DFT results

AgAlO2 (P63/mmc), Al vacancy / r2SCAN with HSE06 band edges (remark: further charges may be stable) / zero phonon line (electron capture at charge -2): 1.32 eV / relaxation energy (electron capture at charge -2): 0.31 eV / mean phonon energy (electron capture at charge -2): 67 meV / lower bound on the Huang Rhys factor (electron capture at charge -2): 4.7 / classical barrier to nonradiative capture (electron capture at charge -2): 0.80 eV / emission peak if radiative (electron capture at charge -2): 1.00 eV
orthorhombic KTl2NbO4 (Pmn2_1) / r2SCAN+rVV10 / volume: 21.5 Å³ per atom
cubic BaZn3Sn4O12 (Im-3), Al-on-Sn substitution (AlSn), in the growth limit that most favours this defect / r2SCAN with HSE06 band edges / formation energy with Fermi level at valence band top (charge +3): 0.00 eV / formation energy with Fermi level at valence band top (charge +2): 0.57 eV / formation energy with Fermi level at valence band top (charge 0): 2.23 eV / formation energy with Fermi level at valence band top (charge -1): 3.26 eV
tetragonal La5Si3O (I4/mcm), (101)-oriented surface, terminated by a half layer of La over La and Si / r²SCAN / work function: 2.53 eV